monoclinic Sc2InAl2N5 (space group C2/c, #15)
functional: r2SCAN meta-GGA
ΔE relative to the Imm2 ordered structure (37% unlike pairs): 4.308 meV per atom